CsLa2AgS4 (Cmcm) by r²SCAN+rVV10 → electron density-of-states effective mass 1.1 m_e, CB effective density of states at room temperature 3.1e+19 per cm³, CB1–CB2 separation 0.00 eV, hole effective mass m_p* 2.0 m_e, hole density-of-states effective mass 3.3 m_e, effective density of states in the valence band at room temperature 1.5e+20 per cm³
Ba3Al2Se6 (C2/c) by r²SCAN+rVV10 → electron density-of-states effective mass 2.0 m_e, CB effective density of states at room temperature 6.9e+19 per cm³, CB1–CB2 separation 0.04 eV, hole effective mass m_p* 1.3 m_e, hole density-of-states effective mass 1.5 m_e, effective density of states in the valence band at room temperature 4.4e+19 per cm³
TlCuCoCl6 (P1) by r²SCAN+U+rVV10 → electron density-of-states effective mass 5.9 m_e, CB effective density of states at room temperature 3.6e+20 per cm³, splitting between the lowest CB and the next like-spin CB 0.04 eV, hole effective mass m_p* 2.7 m_e, hole density-of-states effective mass 3.1 m_e, effective density of states in the valence band at room temperature 1.3e+20 per cm³
Fr2NiF4 (I4/mmm) by r²SCAN+U → electron density-of-states effective mass 8.9 m_e, CB effective density of states at room temperature 6.7e+20 per cm³, splitting between the lowest CB and the next like-spin CB 0.34 eV, hole effective mass m_p* 7.0 m_e, hole density-of-states effective mass 15 m_e, effective density of states in the valence band at room temperature 1.4e+21 per cm³
BaB2S3O13 (Pnma) by DFT (r2SCAN) → electron density-of-states effective mass 0.60 m_e, CB effective density of states at room temperature 1.2e+19 per cm³, CB1–CB2 separation 0.23 eV, hole effective mass m_p* 6.5 m_e, hole density-of-states effective mass 13 m_e, effective density of states in the valence band at room temperature 1.2e+21 per cm³
K2PtTeS (Imm2) by r²SCAN+rVV10 → electron density-of-states effective mass 2.4 m_e, CB effective density of states at room temperature 9.3e+19 per cm³, CB1–CB2 separation 2.10 eV, hole effective mass m_p* 1.4 m_e, hole density-of-states effective mass 7.9 m_e, effective density of states in the valence band at room temperature 5.6e+20 per cm³
Mn6(PO4)4·H2O (Cc) by r²SCAN+U → electron density-of-states effective mass 0.49 m_e, CB effective density of states at room temperature 8.7e+18 per cm³, splitting between the lowest CB and the next like-spin CB 1.08 eV, hole effective mass m_p* 11 m_e, hole density-of-states effective mass 11 m_e, effective density of states in the valence band at room temperature 9.4e+20 per cm³
Rb3MgMn2F9 (P-3m1) by r²SCAN+U → electron density-of-states effective mass 0.49 m_e, CB effective density of states at room temperature 8.7e+18 per cm³, splitting between the lowest CB and the next like-spin CB 0.85 eV, hole effective mass m_p* 29 m_e, hole density-of-states effective mass 37 m_e, effective density of states in the valence band at room temperature 5.7e+21 per cm³
Cs3Y3ZrSe8 (R-3m) by r²SCAN+rVV10 → electron density-of-states effective mass 0.65 m_e, CB effective density of states at room temperature 1.3e+19 per cm³, CB1–CB2 separation 0.19 eV, hole effective mass m_p* 0.73 m_e, hole density-of-states effective mass 1.8 m_e, effective density of states in the valence band at room temperature 5.8e+19 per cm³
Rb2NaBP2 (C2/m) by r²SCAN+rVV10 → electron density-of-states effective mass 1.8 m_e, CB effective density of states at room temperature 5.9e+19 per cm³, CB1–CB2 separation 0.32 eV, hole effective mass m_p* 2.3 m_e, hole density-of-states effective mass 2.9 m_e, effective density of states in the valence band at room temperature 1.2e+20 per cm³
monticellite (CaMgSiO4) (Pnma) by DFT (r2SCAN) → electron density-of-states effective mass 0.47 m_e, CB effective density of states at room temperature 8.1e+18 per cm³, CB1–CB2 separation 1.19 eV, hole effective mass m_p* 5.0 m_e, hole density-of-states effective mass 8.5 m_e, effective density of states in the valence band at room temperature 6.2e+20 per cm³
LiY2CrO6 (P21/c) by r²SCAN+U → electron density-of-states effective mass 5.5 m_e, CB effective density of states at room temperature 3.3e+20 per cm³, splitting between the lowest CB and the next like-spin CB 0.00 eV, exchange splitting between the conduction band minima of the two spin channels 0.97 eV, hole effective mass m_p* 3.8 m_e, hole density-of-states effective mass 4.6 m_e
LuMg2MnH8 (P-3m1) by DFT (r2SCAN) → electron density-of-states effective mass 1.1 m_e, CB effective density of states at room temperature 2.9e+19 per cm³, CB1–CB2 separation 0.00 eV, hole effective mass m_p* 2.9 m_e, hole density-of-states effective mass 13 m_e, effective density of states in the valence band at room temperature 1.2e+21 per cm³
In2ThBr6 (C2/c) by r²SCAN+rVV10 → electron density-of-states effective mass 2.0 m_e, CB effective density of states at room temperature 6.9e+19 per cm³, CB1–CB2 separation 0.13 eV, hole effective mass m_p* 2.8 m_e, hole density-of-states effective mass 6.6 m_e, effective density of states in the valence band at room temperature 4.2e+20 per cm³
FeCrO3 (R-3) by r²SCAN+U → electron density-of-states effective mass 8.5 m_e, CB effective density of states at room temperature 6.3e+20 per cm³, splitting between the lowest CB and the next like-spin CB 0.00 eV, exchange splitting between the conduction band minima of the two spin channels 2.01 eV, hole effective mass m_p* 3.9 m_e, hole density-of-states effective mass 7.1 m_e
RbUO3I (P21/m) by r²SCAN+rVV10 → electron density-of-states effective mass 19 m_e, CB effective density of states at room temperature 2.1e+21 per cm³, CB1–CB2 separation 0.01 eV, hole effective mass m_p* 1.9 m_e, hole density-of-states effective mass 2.4 m_e, effective density of states in the valence band at room temperature 9.6e+19 per cm³
AgMg2WO6 (P21/c) by DFT (r2SCAN) → electron density-of-states effective mass 6.6 m_e, CB effective density of states at room temperature 4.3e+20 per cm³, splitting between the lowest CB and the next like-spin CB 0.00 eV, hole effective mass m_p* 6.5 m_e, hole density-of-states effective mass 13 m_e, effective density of states in the valence band at room temperature 1.2e+21 per cm³
Cs2CeNp2S6 (C2/m) by r²SCAN+rVV10 → electron density-of-states effective mass 13 m_e, CB effective density of states at room temperature 1.1e+21 per cm³, splitting between the lowest CB and the next like-spin CB 0.01 eV, hole density-of-states effective mass 20 m_e, effective density of states in the valence band at room temperature 2.3e+21 per cm³, valence-band separation E_v1 − E_v2 within the VBM spin channel 0.46 eV
C14H14CuN4O8 (P-1) by r²SCAN+rVV10 → electron density-of-states effective mass 13 m_e, CB effective density of states at room temperature 1.2e+21 per cm³, splitting between the lowest CB and the next like-spin CB 1.73 eV, exchange splitting between the conduction band minima of the two spin channels 1.78 eV, hole effective mass m_p* 11 m_e, hole density-of-states effective mass 6.5 m_e
Ga2Se5 (I4/m) by r²SCAN+rVV10 → electron density-of-states effective mass 0.93 m_e, CB effective density of states at room temperature 2.3e+19 per cm³, CB1–CB2 separation 0.00 eV, hole effective mass m_p* 0.71 m_e, hole density-of-states effective mass 3.0 m_e, effective density of states in the valence band at room temperature 1.3e+20 per cm³
BaMn2(PO4)2 (C2) by r²SCAN+U → electron density-of-states effective mass 0.48 m_e, CB effective density of states at room temperature 8.4e+18 per cm³, splitting between the lowest CB and the next like-spin CB 0.02 eV, exchange splitting between the conduction band minima of the two spin channels 0.02 eV, hole effective mass m_p* 9.7 m_e, hole density-of-states effective mass 4.4 m_e
SrFeO2Br (C2/m) by r²SCAN+U → electron density-of-states effective mass 15 m_e, CB effective density of states at room temperature 1.5e+21 per cm³, splitting between the lowest CB and the next like-spin CB 0.01 eV, hole effective mass m_p* 32 m_e, hole density-of-states effective mass 14 m_e, effective density of states in the valence band at room temperature 1.4e+21 per cm³
Rb2PtAs2 (Cmcm) by r²SCAN+rVV10 → electron density-of-states effective mass 3.1 m_e, CB effective density of states at room temperature 1.4e+20 per cm³, CB1–CB2 separation 0.00 eV, hole effective mass m_p* 0.67 m_e, hole density-of-states effective mass 5.8 m_e, effective density of states in the valence band at room temperature 3.5e+20 per cm³
orthorhombic Ba2In2O5 by DFT (r2SCAN) → electron density-of-states effective mass 0.28 m_e, CB effective density of states at room temperature 3.8e+18 per cm³, CB1–CB2 separation 2.38 eV, hole effective mass m_p* 0.75 m_e, hole density-of-states effective mass 1.9 m_e, effective density of states in the valence band at room temperature 6.3e+19 per cm³